| formula | space group | functional | interband imaginary permittivity ε″ at 3 eV | interband imaginary permittivity ε″ at 5 eV |
|---|---|---|---|---|
| DyNiSn | P-62m | r²SCAN | 19 | 8.9 |